First-principles data

With DFT-r2SCAN, we obtain for Li on a lattice site (Li_Cu) in copper [Fm-3m] a Bader charge of Li of 0.84 e, a magnetic moment of Li of 0.0 μB, a relaxation volume of 0.5 Å³ and a shortest Li-Cu distance of 2.54 Å.
Calculations on an extra lithium atom in a bond-switched, ordinary-density glassy SiO2 model (charge +1, mean over cells' lowest sites) with DFT-r2SCAN (remark: the glass is a bond-switching model) yield a Bader charge of Li of 0.93 e and a net spin moment of 0 μB.